r²SCAN gives Ca(N3)2 (space group Fddd) an a-axis lattice thermal conductivity at 300 K (r2SCAN, phonon BTE) of 2.75 W/m·K, a component of the lattice thermal conductivity tensor along b at 300 K (DFT-r2SCAN, BTE) of 2.87 W/m·K, a κ_ph ∥ c (300 K, BTE, r2SCAN) of 1.77 W/m·K, a phonon mean free path at 50% cumulative lattice thermal conductivity at 300 K (BTE, r2SCAN) of 5.9 nm, a r2SCAN-BTE orientationally averaged lattice thermal conductivity at 300 K in the isotopically pure limit of 2.46 W/m·K and a τ_4ph⁻¹/τ_tot⁻¹ for heat-carrying modes (r2SCAN-BTE, T = 300 K) of 31.8 %.

r²SCAN gives Cd2ZnO3 (space group Imm2) an a-axis lattice thermal conductivity at 300 K (r2SCAN, phonon BTE) of 12.30 W/m·K, a component of the lattice thermal conductivity tensor along b at 300 K (DFT-r2SCAN, BTE) of 9.03 W/m·K, a κ_ph ∥ c (300 K, BTE, r2SCAN) of 9.93 W/m·K, a phonon mean free path at 50% cumulative lattice thermal conductivity at 300 K (BTE, r2SCAN) of 36.9 nm, a r2SCAN-BTE orientationally averaged lattice thermal conductivity at 300 K in the isotopically pure limit of 10.72 W/m·K and a τ_4ph⁻¹/τ_tot⁻¹ for heat-carrying modes (r2SCAN-BTE, T = 300 K) of 15.6 %.

r2SCAN+rVV10 gives chalcopyrite copper aluminum ditelluride an a-axis lattice thermal conductivity at 300 K (r2SCAN, phonon BTE) of 11.10 W/m·K, a component of the lattice thermal conductivity tensor along b at 300 K (DFT-r2SCAN, BTE) of 11.10 W/m·K, a κ_ph ∥ c (300 K, BTE, r2SCAN) of 10.69 W/m·K, a phonon mean free path at 50% cumulative lattice thermal conductivity at 300 K (BTE, r2SCAN) of 200.0 nm, a r2SCAN-BTE orientationally averaged lattice thermal conductivity at 300 K in the isotopically pure limit of 11.23 W/m·K and a τ_4ph⁻¹/τ_tot⁻¹ for heat-carrying modes (r2SCAN-BTE, T = 300 K) of 16.9 %. In experiments on it, the thermal conductivity is 0.032 W/(cm K) (chalcopyrite) and the thermal conductivity is 0.0325 W/(cm K) (chalcopyrite).

r²SCAN gives Ga2SiSe (space group I-42d) an a-axis lattice thermal conductivity at 300 K (r2SCAN, phonon BTE) of 11.76 W/m·K, a component of the lattice thermal conductivity tensor along b at 300 K (DFT-r2SCAN, BTE) of 11.76 W/m·K, a κ_ph ∥ c (300 K, BTE, r2SCAN) of 10.70 W/m·K, a phonon mean free path at 50% cumulative lattice thermal conductivity at 300 K (BTE, r2SCAN) of 112.3 nm, a r2SCAN-BTE orientationally averaged lattice thermal conductivity at 300 K in the isotopically pure limit of 11.68 W/m·K and a τ_4ph⁻¹/τ_tot⁻¹ for heat-carrying modes (r2SCAN-BTE, T = 300 K) of 9.3 %.

r²SCAN predicts that KVO2(TeO4)·H2O (space group P21/c) has an a-axis lattice thermal conductivity at 300 K (r2SCAN, phonon BTE) of 1.27 W/m·K, a component of the lattice thermal conductivity tensor along b at 300 K (DFT-r2SCAN, BTE) of 1.15 W/m·K, a κ_ph ∥ c (300 K, BTE, r2SCAN) of 1.48 W/m·K, a phonon mean free path at 50% cumulative lattice thermal conductivity at 300 K (BTE, r2SCAN) of 8.7 nm, a r2SCAN-BTE orientationally averaged lattice thermal conductivity at 300 K in the isotopically pure limit of 1.23 W/m·K and a τ_4ph⁻¹/τ_tot⁻¹ for heat-carrying modes (r2SCAN-BTE, T = 300 K) of 16.0 %.

r²SCAN gives yttrium gallium nitride (Y2GaN3) (space group C2/c) an a-axis lattice thermal conductivity at 300 K (r2SCAN, phonon BTE) of 2.24 W/m·K, a component of the lattice thermal conductivity tensor along b at 300 K (DFT-r2SCAN, BTE) of 3.10 W/m·K, a κ_ph ∥ c (300 K, BTE, r2SCAN) of 2.79 W/m·K, a phonon mean free path at 50% cumulative lattice thermal conductivity at 300 K (BTE, r2SCAN) of 18.5 nm, a r2SCAN-BTE orientationally averaged lattice thermal conductivity at 300 K in the isotopically pure limit of 2.72 W/m·K and a τ_4ph⁻¹/τ_tot⁻¹ for heat-carrying modes (r2SCAN-BTE, T = 300 K) of 10.0 %.

r²SCAN predicts that CuGaSiSe4 (space group I-4) has an a-axis lattice thermal conductivity at 300 K (r2SCAN, phonon BTE) of 6.34 W/m·K, a component of the lattice thermal conductivity tensor along b at 300 K (DFT-r2SCAN, BTE) of 6.34 W/m·K, a κ_ph ∥ c (300 K, BTE, r2SCAN) of 8.93 W/m·K, a phonon mean free path at 50% cumulative lattice thermal conductivity at 300 K (BTE, r2SCAN) of 121.3 nm, a r2SCAN-BTE orientationally averaged lattice thermal conductivity at 300 K in the isotopically pure limit of 7.33 W/m·K and a τ_4ph⁻¹/τ_tot⁻¹ for heat-carrying modes (r2SCAN-BTE, T = 300 K) of 10.2 %.

r²SCAN predicts that scandium carbide (Sc4C3) (space group I-43d) has an a-axis lattice thermal conductivity at 300 K (r2SCAN, phonon BTE) of 10.58 W/m·K, a component of the lattice thermal conductivity tensor along b at 300 K (DFT-r2SCAN, BTE) of 10.58 W/m·K, a κ_ph ∥ c (300 K, BTE, r2SCAN) of 10.58 W/m·K, a phonon mean free path at 50% cumulative lattice thermal conductivity at 300 K (BTE, r2SCAN) of 18.8 nm, a τ_4ph⁻¹/τ_tot⁻¹ for heat-carrying modes (r2SCAN-BTE, T = 300 K) of 12.0 % and a lattice thermal conductivity along the most conductive direction at 300 K (BTE, r2SCAN) of 10.58 W/m·K.